Calculated properties

DFT (r2SCAN) run on monoclinic Tb2CoGe2 [C2/m] finished: elastic modulus c46 = 7.8 GPa
r²SCAN+rVV10 run on rhombohedral PtIrTe6 [R-3] finished: elastic modulus c15 = -0.3 GPa